formula	space group	case	functional	remark	result
monoclinic ZrO₂	P2₁/c	Cl–F complex (Cl_O–F_O), charge -1, spin 1/2, on the O site with 3 Zr at a mean 2.09 Å and the O site with 3 Zr at a mean 2.09 Å, about C1 symmetry, nucleus: Zr with 7 O at 2.06 to 2.26 Å, 3.19 Å from the atom with the most spin	DD-PBE0 on HSE06 geometries	hardly checked against measurements for such a metal; this charge is never the stable one; much of the isotropic part may be the PAW potential's error; the isotropic part is numerically unsure by about 3 MHz; the orbital term is left out, and may be large; the isotropic part lacks core polarization	⁹¹Zr Fermi contact term A_iso 25.7 MHz
amorphous indium gallium zinc oxide with an atomic ratio of In:Ga:Zn = 2:1:1	-	O atom (bonded to 2 In and 1 Ga; 3.64 Å from the defect) at an O vacancy (charge +2; the missing O was bonded to 3 In and 1 Zn; nearest metals In at 2.2 Å, In at 2.4 Å, In at 2.4 Å, Zn at 2.9 Å and Ga at 3.5 Å)	r²SCAN	such values missed their lab check; a learned potential made the glass; includes a lasting rearrangement of the glass	electric quadrupole coupling constant C_Q of the O-17 nucleus 3.69 MHz; ηQ 0.50
gas-phase dissociation Ru(allyl)Cl(CO) → Ru(allyl)(CO) + Cl	-	-	CCSD(T)//ωB97X-D3(BJ)	not checked against measurements; some of this molecule's thresholds have a large triples correction	bond dissociation energy (BDE) at 0 K 4.11 eV
Ge(100)-(2×1):SH,H with one SH and one H per dimer and the SH groups aligned along one side of the row	-	reaction S-H* + TiCl4 → S-TiCl3* + HCl (first ligand exchange), surface cell area 1.28 nm²	transition-state theory on HSE06-D3(BJ)//r2SCAN+rVV10 with a ωB97M-V cluster correction	r2SCAN+rVV10 missed its lab check on barriers	lg(k/s⁻¹), adsorbed state → TS, at 300 °C 4.8; lg(k/s⁻¹), adsorbed state → TS, at 400 °C 6.0
decomposition of surface-bound MoO₂F₂ to surface-bound MoOF₂ and O on Mo(110) with 10.7 coadsorbed F atoms per nm²	-	1.12 nm² surface supercell	RPBE//rev-vdW-DF2	the layer has a lower arrangement that the search missed; the layer rearranges into a higher form than its reference, and a lower one may exist; only an estimate, as no saddle converged	transition-state level on the energy profile, with the gas-phase reactant as zero -1.18 eV
Ru(0001) (clean)	-	band of the antisymmetric C-H stretch of CH3 bonded to Al and Ru (one mode per cell) at the reacting site after the step AlMe3 → AlMe2* + Me*, 1.0 nm² supercell	rev-vdW-DF2	the product may have lower forms	mean internuclear distance r of the bonds taking part in the stretch 1.108 Å
β-Si₃N₄(0001) (NH₂: 6.0 nm⁻², NH: 6.0 nm⁻²)	-	band of the antisymmetric C-H stretch of CH3 bonded to N (the higher in wavenumber of 2 such; 2 modes per cell) at the reacting site after the step N-Hf(NH2)(NMe2)2* + NH3 → N-Hf(NH2)2(NMe2)* + HNMe2 (earlier: Hf(NMe2)4 binds at N-H and loses NMe2 as HNMe2, then NH3 replaces the grafted group's NMe2 with NH2, releasing HNMe2), 1.5 nm² supercell	r2SCAN+rVV10	the product may have lower forms	mean internuclear distance r of the bonds taking part in the stretch 1.094 Å; longitudinal Cartesian force constant between the bonded atoms 29.2 eV/Å²
Nb2N	P-31m	dissolved V, rich limits set by the pure elements or spontaneous vacancies, ignoring other compounds	RPBE on r2SCAN geometries	the same calculation in r2SCAN missed its lab check	equilibrium activation energy for diffusion by the Nb vacancy mechanism, relative to its most stable site (Nb-rich limit) 5.40 eV; equilibrium activation energy Q for diffusion via Nb vacancies in the N-rich limit, measured from its lowest-energy site 4.18 eV
3-atom Bi cluster on the bare NiAl(110) surface	-	lowest total energy among the structures sampled, no cluster-surface reaction	RPBE	the same calculation in r2SCAN+rVV10 missed its lab check	binding energy per atom relative to isolated adatoms (positive = bound) 0.10 eV; adatom detachment energy (one atom, final state an isolated adatom) 0.10 eV; mean adsorption energy per atom relative to free atoms (positive = exothermic) 2.81 eV
A-La₂O₃	-	Al–N complex (Al_La–N_O), charge +4, at a 4-fold site of O, C1 symmetry, local vibrational mode: the 3rd highest of 6, mainly a stretch of O-Al	r²SCAN	its lab check passed, but had no case like this	harmonic wavenumber 769 cm-1; harmonic LVM frequency with one ¹⁶O located 1.75 Å from the defect Al replaced by ¹⁸O 753 cm-1
protolysis of Rh(MeCp)(C6H8) with CH₃OH in the gas phase, yielding Rh(CH₃O)(C6H8) + MeCpH	-	MeCpH: 1-methylcyclopentadiene, chd: 1,3-cyclohexadiene	transition-state theory with Eckart tunneling on r2SCAN-D4//ωB97X-D3(BJ)	the same calculation in ωB97M-V missed its lab check on rates	log10 of the high-pressure-limit rate constant (cm³ molecule⁻¹ s⁻¹) at 100 °C -30.1; log10 of the high-pressure-limit rate constant (cm³ molecule⁻¹ s⁻¹) at 200 °C -25.8; log10 of the high-pressure-limit rate constant (cm³ molecule⁻¹ s⁻¹) at 300 °C -23.6; log10 of the high-pressure-limit rate constant (cm³ molecule⁻¹ s⁻¹) at 400 °C -22.1
the reaction Ir(cod)(Cp)* → Ir(cyclo[CCH2CH2CHCHCH2CH2CH])(Cp)* + H* on Ir(100)	-	cod: 1,5-cyclooctadiene	harmonic transition-state theory on RPBE//rev-vdW-DF2	an adsorbate's ring lies on the surface, and has nearly left its metal	log10(k_rev/s⁻¹) at 300 °C, per site at unit coverages -11.4
aqueous cleavage of the Si-P bond of SiH2(OH)-PH2 (a cluster model of phosphorus-doped silicon) by water (helped by NH3)	-	3 added explicit waters, c(etchant) = 1 mol/L, along the associative path	ωB97M-V/C-PCM//B3LYP-D4	this method missed its lab check	largest free energy barrier at 25 °C measured from the reactants or any preceding minimum 51.5 kJ/mol; log₁₀(k_TST/s⁻¹) per bond (25 °C, [etchant] = 1 M) 3.8
transition state of the gas-phase ligand exchange Ni(dmap)2 + AlH3 → NiH(dmap) + AlH2(dmap)	-	singlet path; dmap: 1-dimethylamino-2-propoxide	ωB97X-D3(BJ)	spin-contaminated	abs(ν_imag) 54 cm-1; r_Ni–Al (extra reactant–reactant bond) 2.60 Å; Mayer bond order of the extra nickel–aluminum bond connecting the two reactant fragments 0.25; Hirshfeld charge of the first reactant fragment 0.18 e; magnitude of the fragment spin population of reactant 1 0.08
gaseous MgCp(OtBu)	-	name: (tert-butoxo)(cyclopentadienyl)magnesium	ωB97M-V without VV10//ωB97X-D3(BJ)	not checked against measurements	isotropic static electronic polarizability 18.8 Å3
Rh(111) (clean surface)	-	Mo atom (in Cl2MoO; bonded to O and 2 Cl, and to 2 Rh of the surface) of reacted MoOCl4 (split into Cl2MoO (on Rh) and 2 × Cl (on Rh)), coverage = 1.01/nm2	RPBE ΔSCF on r2SCAN+rVV10 geometries	its lab check passed, but had no case like this; its calibration, in a metal, may not carry over; other products may be lower; less sure for a transition metal in a compound	Mo 3d5/2 core-level binding energy relative to EF (calibrated against one experimental peak) 229.18 eV
aqueous reaction of HF₂⁻ and NH₄⁺ with Si(NHSiH₃)(OH)₂-NHSiH₃ (a model cluster for Si3N4) that breaks the Si–N bond	-	3 extra explicit H2O, [preassociated etchant] = 1 M, associative mechanism	r2SCAN-D4/SMD//B3LYP-D4	this method missed its lab check	reactant-complex free energy at 25 °C, referenced to the free reactants 9.4 kJ/mol; activation free energy from the separated reactants to the first transition state (Si–F bond formation) at 25 °C 41.0 kJ/mol; ΔG for forming the first intermediate, an adduct, from the separate reactants at 25 °C 26.9 kJ/mol; Gibbs free energy of the second transition state (H transfer) relative to the separated reactants at 25 °C 29.3 kJ/mol; ΔG(separated reactants → adduct Int2) at 25 °C -5.6 kJ/mol; TS3 free energy vs. free reactants (Si-N bond rupture, 25 °C) 1.8 kJ/mol
Ag	Fm-3m	cobalt impurity atoms dissolved	RPBE on r2SCAN geometries	the same calculation in r2SCAN missed its lab check on differences between solutes	equilibrium activation energy for diffusion by the vacancy mechanism, relative to its most stable site 1.28 eV
bare Au(111)	-	surface Au atom (bonded to 9 Au, and to Si of the adsorbate; 0.2 Å above the adsorbate-free surface's top heavy atom) beside the adsorbed product of the step SiMe3(NMe2) → SiMe3* + NMe2*, coverage 0.86 per nm²	r2SCAN+rVV10	the real surface's full reconstruction is left out; the product may have lower forms	shortest Au–Au bond length 2.86 Å; longest Au–Au bond 3.07 Å; Au–Si bond length to the adsorbate 2.40 Å
step Pt(CH₂CHCH₂)* + H* ⟶ CH₃CHCH₂* + Pt* on the Pt(111) slab	-	-	harmonic transition-state theory on RPBE//rev-vdW-DF2	the saddle is only one stage's, and another may be higher; DFT didn't follow the whole path	lg(kf/s⁻¹) at 200 °C, site-normalised, unit coverages 1.3; lg(kf/s⁻¹) at 300 °C, site-normalised, unit coverages 3.3; lg(kf/s⁻¹) at 400 °C, site-normalised, unit coverages 4.7; log10(k_rev/s⁻¹) at 300 °C, per site at unit coverages 8.4
monoclinic HfO₂	P2₁/c	La–Cu complex (La_Hf–Cuᵢ), charge -2, atom: Cu with 3 O at 1.94 to 2.44 Å and 4 Hf at 2.56 to 2.80 Å, part of the defect	PBEsol ΔSCF on r2SCAN geometries	such values missed their lab check, which had only other elements	Cu 2p core-level binding energy shift relative to substitutional Cu on the Hf site in charge state -3 2.19 eV
gaseous SnH(CF3)	-	name: hydrido(trifluoromethyl)tin	binary-encounter-Bethe (BEB) theory on G0W0 levels//ωB97X-D3(BJ)	not checked against measurements	total electron-impact ionization cross section at 70 eV 9.20 Å²; total electron-impact ionization cross section at 100 eV 9.29 Å²; total electron-impact ionization cross section at 200 eV 7.88 Å²; total electron-impact ionization cross section at 500 eV 4.93 Å²; total electron-impact ionization cross section at 1000 eV 3.07 Å²
Co(0001) (clean surface)	-	Br atom (bonded to Hf, and to Co of the surface; one of 2 alike) of intact adsorbed HfBr4, coverage = 1.19/nm2	r2SCAN ΔSCF on r2SCAN+rVV10 geometries	not checked against measurements	Br 3d5/2 binding energy shift relative to Br bonded to Hf in gas-phase HfBr₄ (work function of the adsorbate-free surface added) -2.18 eV; Br 3d5/2 BE shift, initial-state part (adsorbate-free surface WF added, reference: Br bonded to Hf in gas-phase HfBr₄) 0.17 eV; Br 3d5/2 BE shift due to final-state effects, referenced to Br bound to Hf in HfBr₄ vapor (WF of the adsorbate-free surface added to the BE) -2.35 eV
a-SiO₂-coated a-InGaZnO₄ (model structure 2)	-	Ga atom (bonded to 4 O at 1.75 to 1.94 Å; 3.3 Å from the defect's centre; 4.8 Å into the amorphous InGaZnO4 from the interface) at an O vacancy with added H (charge +3; 2.4 Å into the amorphous InGaZnO4 from the interface) in a stack	HSE06 ΔSCF	atoms' shifts narrowly missed their lab check; one small model of the interface; includes a wider rearrangement of the stack; an unsure alignment; atoms move off their sites; the passivant doesn't stay bonded at the defect	ΔEB(Ga 2p) referenced to the average line position inside the a-InGaZnO₄ layer without the defect 0.73 eV